| crystal | space group | case | theory | result |
|---|---|---|---|---|
| Sc4SiS2 | Cmc21 | spin-orbit: if heavy | isotropic Eliashberg theory in r²SCAN | superconducting temperature by isotropic Eliashberg theory in r2SCAN, with any correction for spin-orbit coupling 0.2 K |
| V3GaC2 | P63/mmc | - | isotropic Eliashberg theory in r²SCAN | superconducting temperature by isotropic Eliashberg theory in r2SCAN, with any correction for spin-orbit coupling 0.2 K |
| CsCl-type RuSi | - | - | isotropic Eliashberg theory in r²SCAN | superconducting temperature by isotropic Eliashberg theory in r2SCAN, with any correction for spin-orbit coupling 0.0 K |
| ScO | Pmmn | - | isotropic Eliashberg theory in r²SCAN | superconducting temperature by isotropic Eliashberg theory in r2SCAN, with any correction for spin-orbit coupling 0.0 K |
| Al₂Nb₃C | P4₁32 | - | isotropic Eliashberg theory in r²SCAN | superconducting temperature by isotropic Eliashberg theory in r2SCAN, with any correction for spin-orbit coupling 0.0 K |
| Ti₅CN₄ | R3̄m | - | isotropic Eliashberg theory in r²SCAN | superconducting temperature by isotropic Eliashberg theory in r2SCAN, with any correction for spin-orbit coupling 8.1 K |
| Mo₂PrSi₂C | P4/mmm | - | isotropic Eliashberg theory in r²SCAN | superconducting temperature by isotropic Eliashberg theory in r2SCAN, with any correction for spin-orbit coupling 7.7 K |
| Cu₂Y₂Si₃ | Cmcm | - | isotropic Eliashberg theory in r²SCAN | superconducting temperature by isotropic Eliashberg theory in r2SCAN, with any correction for spin-orbit coupling 0.0 K |
| Ti₄InN₃ | P6₃/mmc | - | isotropic Eliashberg theory in r²SCAN | superconducting temperature by isotropic Eliashberg theory in r2SCAN, with any correction for spin-orbit coupling 0.0 K |
| RhTi₃C₂ | P6₃/mmc | - | isotropic Eliashberg theory in r²SCAN | superconducting temperature by isotropic Eliashberg theory in r2SCAN, with any correction for spin-orbit coupling 0.0 K |
| AlB₂ | P6/mmm | - | isotropic Eliashberg theory in r²SCAN | superconducting temperature by isotropic Eliashberg theory in r2SCAN, with any correction for spin-orbit coupling 2.7 K |
| Sc₃Se₄ | Cmmm | - | isotropic Eliashberg theory in r²SCAN | superconducting temperature by isotropic Eliashberg theory in r2SCAN, with any correction for spin-orbit coupling 0.0 K |
| Al₆CuRu₅ | P3̄m1 | spin-orbit: if heavy | isotropic Eliashberg theory in r²SCAN | superconducting temperature by isotropic Eliashberg theory in r2SCAN, with any correction for spin-orbit coupling 0.0 K |
| GaNb₄B | Cmcm | spin-orbit: if heavy | isotropic Eliashberg theory in r²SCAN | superconducting temperature by isotropic Eliashberg theory in r2SCAN, with any correction for spin-orbit coupling 0.8 K |
| Sc₃LiS₄ | C2/m | spin-orbit: if heavy | isotropic Eliashberg theory in r²SCAN | superconducting temperature by isotropic Eliashberg theory in r2SCAN, with any correction for spin-orbit coupling 0.2 K |
| TiGeSi | Cmcm | - | isotropic Eliashberg theory in r²SCAN | superconducting temperature by isotropic Eliashberg theory in r2SCAN, with any correction for spin-orbit coupling 0.0 K |
| Y4ZnS3 | R-3m | spin-orbit: if heavy | isotropic Eliashberg theory in r²SCAN | superconducting temperature by isotropic Eliashberg theory in r2SCAN, with any correction for spin-orbit coupling 1.8 K |
| NbTaB | Cmcm | spin-orbit: if heavy | Eliashberg theory (on r²SCAN's linear response, with PBEsol's spin-orbit correction) | superconducting temperature by isotropic Eliashberg theory in r2SCAN, with any correction for spin-orbit coupling 0.4 K; superconducting temperature by anisotropic Eliashberg theory in r2SCAN, with any correction for spin-orbit coupling 0.5 K; electron-phonon coupling λ 0.40; logarithmic mean energy of the phonons that couple in r2SCAN, with any correction for spin-orbit coupling 22.1 meV; Sommerfeld coefficient γ in r2SCAN, with any correction for spin-orbit coupling 5.63 mJ/(mol K²); London penetration depth without defects in r2SCAN, with any correction for spin-orbit coupling 42 nm |
| Sc₅SeS₄ | R3̄m | - | isotropic Eliashberg theory in r²SCAN | superconducting temperature by isotropic Eliashberg theory in r2SCAN, with any correction for spin-orbit coupling 7.9 K |
| TiVB4 | P6/mmm | - | isotropic Eliashberg theory in r²SCAN | superconducting temperature by isotropic Eliashberg theory in r2SCAN, with any correction for spin-orbit coupling 0.0 K |
| La6ZnSi2 | Immm | - | isotropic Eliashberg theory in r²SCAN | superconducting temperature by isotropic Eliashberg theory in r2SCAN, with any correction for spin-orbit coupling 1.0 K |
| Ni₂Mg₃Sc₂ | Cmmm | - | isotropic Eliashberg theory in r²SCAN | superconducting temperature by isotropic Eliashberg theory in r2SCAN, with any correction for spin-orbit coupling 0.0 K |
| Ga₇CdBa₂ | P4̄m2 | - | isotropic Eliashberg theory in r²SCAN | superconducting temperature by isotropic Eliashberg theory in r2SCAN, with any correction for spin-orbit coupling 0.1 K |
| MgZr4N5 | I4/m | - | isotropic Eliashberg theory in r²SCAN | superconducting temperature by isotropic Eliashberg theory in r2SCAN, with any correction for spin-orbit coupling 2.4 K |
| Ti3InC4 | Pm-3m | - | isotropic Eliashberg theory in r²SCAN | superconducting temperature by isotropic Eliashberg theory in r2SCAN, with any correction for spin-orbit coupling 1.2 K |
| NbZrC₂ | R3̄m | spin-orbit: if heavy | isotropic Eliashberg theory in r²SCAN | superconducting temperature by isotropic Eliashberg theory in r2SCAN, with any correction for spin-orbit coupling 6.6 K |
| Ti₅Ge₃ | P6₃/mcm | - | isotropic Eliashberg theory in r²SCAN | superconducting temperature by isotropic Eliashberg theory in r2SCAN, with any correction for spin-orbit coupling 0.0 K |
| ScGeSi | Cmcm | - | isotropic Eliashberg theory in r²SCAN | superconducting temperature by isotropic Eliashberg theory in r2SCAN, with any correction for spin-orbit coupling 0.6 K |
| Al₃Ge | Pm3̄m | - | isotropic Eliashberg theory in r²SCAN | superconducting temperature by isotropic Eliashberg theory in r2SCAN, with any correction for spin-orbit coupling 7.9 K |
| AlGa₃Ti₂ | Cmmm | - | isotropic Eliashberg theory in r²SCAN | superconducting temperature by isotropic Eliashberg theory in r2SCAN, with any correction for spin-orbit coupling 0.0 K |
| ZnY₄S₂ | Cmcm | - | isotropic Eliashberg theory in r²SCAN | superconducting temperature by isotropic Eliashberg theory in r2SCAN, with any correction for spin-orbit coupling 1.3 K |
| TiNbB4 | P6/mmm | - | isotropic Eliashberg theory in r²SCAN | superconducting temperature by isotropic Eliashberg theory in r2SCAN, with any correction for spin-orbit coupling 0.0 K |